With HSE06, we obtain for Ti₂₃Zn₁₂GeO₆₀ (Cm, monoclinic) a computed band gap with SOC of 4.45 eV.
With HSE06, we obtain for Zn₁₅CdSi₈O₄₀ (P1, triclinic) a computed band gap with SOC of 4.24 eV.
With r²SCANh, we obtain for Mg8Hg8Si16SbAs31 (P1) a computed band gap with SOC of 1.49 eV, a mass per unit volume of 5.14 g cm⁻³ and an E_hull (compound itself excluded from the hull) of 19 meV per atom.
With r²SCANh, we obtain for InGa₁₇O₄₂As₆ (P1, triclinic) a computed band gap with SOC of 4.35 eV, a mass per unit volume of 5.26 g cm⁻³ and an E_hull (compound itself excluded from the hull) of 23 meV per atom.
Calculations on GaSc₃Cs₄P₈S₂₈ (C2, monoclinic) with HSEsol yield a computed band gap with SOC of 3.22 eV, a mass per unit volume of 2.72 g cm⁻³ and an E_hull (compound itself excluded from the hull) of 4 meV per atom.
Calculations on PbZn₁₅Ge₁₆As₈P₂₄ (P1, triclinic) with r²SCANh yield a computed band gap with SOC of 1.04 eV, a mass per unit volume of 4.61 g cm⁻³ and an E_hull (compound itself excluded from the hull) of 36 meV per atom.
Calculations on ordered Sn₀.₉₃₇₅Ge₀.₀₆₂₅O₂ (Fmmm, orthorhombic) with r²SCANh yield a computed band gap with SOC of 2.79 eV, a mass per unit volume of 6.95 g cm⁻³ and an E_hull (compound itself excluded from the hull) of 10 meV per atom.
Calculations on Cd₈Hg₃PbS₁₂ (P1, triclinic) with HSEsol yield a computed band gap with SOC of 1.34 eV, a mass per unit volume of 5.70 g cm⁻³ and an E_hull (compound itself excluded from the hull) of 36 meV per atom.
With HSE06, we obtain for Al₇InGe₈O₂₈ (P1, triclinic) a computed band gap with SOC of 5.27 eV, a mass per unit volume of 4.26 g cm⁻³ and an E_hull (compound itself excluded from the hull) of 28 meV per atom.
Calculations on Al₁₆Cu₁₆TeSe₁₆S₁₅ (C2, monoclinic) with r²SCANh yield a computed band gap with SOC of 2.51 eV, a mass per unit volume of 4.27 g cm⁻³ and an E_hull (compound itself excluded from the hull) of 13 meV per atom.
Calculations on Ag8CdZn15Ga8S32 (I-4) with r²SCANh yield a computed band gap with SOC of 2.64 eV, a mass per unit volume of 4.44 g cm⁻³ and an E_hull (compound itself excluded from the hull) of 10 meV per atom.
Calculations on Ti₃MgLa₂Sr₂O₁₂ (P1, triclinic) with HSE06 yield a computed band gap with SOC of 3.65 eV.
With HSE06, we obtain for In₈Ag₁₆B₈OS₃₁ (P1, triclinic) a computed band gap with SOC of 2.00 eV, a mass per unit volume of 4.82 g cm⁻³ and an E_hull (compound itself excluded from the hull) of 61 meV per atom.
With HSE06, we obtain for Zr₈Mo₁₅O₆₄S (Cm, monoclinic) a computed band gap with SOC of 4.41 eV.
Calculations on Ta₃₂CdBa₇O₈₈ (P312, trigonal) with HSE06 yield a computed band gap with SOC of 4.77 eV.
With HSE06, we obtain for Ti₃La₂O₉ (C2/m, monoclinic) a computed band gap with SOC of 3.56 eV.
Calculations on Mg15HgTa8N24 (P1) with r²SCANh yield a computed band gap with SOC of 3.69 eV, a mass per unit volume of 6.12 g cm⁻³ and an E_hull (compound itself excluded from the hull) of 97 meV per atom.
Calculations on HfZn₈Ge₇Te₈O₄₈ (P312, trigonal) with r²SCANh yield a computed band gap with SOC of 3.76 eV, a mass per unit volume of 6.39 g cm⁻³ and an E_hull (compound itself excluded from the hull) of 33 meV per atom.
With HSE06, we obtain for Nb₃₂Mg₁₅PbO₉₆ (C2, monoclinic) a computed band gap with SOC of 3.51 eV.
With r²SCANh, we obtain for Sn₁₅TiS₃₂ (R3̄m, rhombohedral) a computed band gap with SOC of 1.82 eV, a mass per unit volume of 4.23 g cm⁻³ and an E_hull (compound itself excluded from the hull) of 17 meV per atom.
With r²SCANh, we obtain for Bi8Ga16MoS31 (P1) a computed band gap with SOC of 1.35 eV, a mass per unit volume of 4.67 g cm⁻³ and an E_hull (compound itself excluded from the hull) of 94 meV per atom.
With HSE06, we obtain for VTa₇Ag₄F₄₈ (P1, triclinic) a computed band gap with SOC of 3.19 eV.
Calculations on Ag40GeSi7O32 (Cm) with HSEsol yield a computed band gap with SOC of 1.64 eV, a mass per unit volume of 7.63 g cm⁻³ and an E_hull (compound itself excluded from the hull) of 14 meV per atom.
With r²SCANh, we obtain for Al₁₅ScAg₁₆Se₈S₂₄ (P1, triclinic) a computed band gap with SOC of 2.95 eV, a mass per unit volume of 4.18 g cm⁻³ and an E_hull (compound itself excluded from the hull) of 15 meV per atom.
Calculations on Al16As15PS48 (Cm) with HSE06 yield a computed band gap with SOC of 1.83 eV.
Calculations on ordered Cd₀.₀₆₂₅Zn₀.₉₃₇₅O (Cm, monoclinic) with B3LYP yield a computed band gap with SOC of 2.63 eV, a mass per unit volume of 5.60 g cm⁻³ and an E_hull (compound itself excluded from the hull) of 6 meV per atom.
Calculations on SnHgB₄C₁₆N₁₆ (P3̄m1, trigonal) with HSE06+D3 yield a computed band gap with SOC of 4.67 eV, a mass per unit volume of 2.02 g cm⁻³ and an E_hull (compound itself excluded from the hull) of 689 meV per atom.
With HSE06, we obtain for Pt₇SnS₈O₃₂ (P1̄, triclinic) a computed band gap with SOC of 3.20 eV, a mass per unit volume of 5.02 g cm⁻³ and an E_hull (compound itself excluded from the hull) of 54 meV per atom.
With HSE06, we obtain for BiSb₇F₄₀ (P1̄, triclinic) a computed band gap with SOC of 4.52 eV.
With HSE06, we obtain for Lu₃₁SbO₆₄ (Cm, monoclinic) a computed band gap with SOC of 4.36 eV.
Calculations on Al₇ScTe₁₆O₄₄ (P1, triclinic) with r²SCANh yield a computed band gap with SOC of 4.01 eV, a mass per unit volume of 4.99 g cm⁻³ and an E_hull (compound itself excluded from the hull) of 7 meV per atom.
With r²SCANh, we obtain for SnMg₈Ge₇As₁₂P₄ (P1, triclinic) a computed band gap with SOC of 1.87 eV, a mass per unit volume of 3.96 g cm⁻³ and an E_hull (compound itself excluded from the hull) of 14 meV per atom.